Computed values

compound, space group, case, functional, IP [eV]
LaLuO3, Pnma, "(001) surface, 11.6 Å film", DFT (PBE), 5.00
lanthanum aluminate (100), "I4/mcm, tetragonal", film 10.8 angstroms in thickness, DFT (PBE), 6.13